bare W(110), surface W atom (bonded to H and 10 W, and to Si of the adsorbate; level with the adsorbate-free surface's top heavy atom; one of 3 alike) beside the adsorbed product of the step SiH3* → SiH2* + H* (earlier: SiH4 dissociates at its bond to H), coverage 0.88 per nm² | PBEsol ΔSCF on r²SCAN+rVV10 geometries (remark: its lab check passed, but had no case like this; the product may have lower forms) | W 4f7/2 BE (vs. E_F, one-point calibration to experiment) 31.17 eV | W 4f7/2 core-level shift with respect to the substrate line -0.23 eV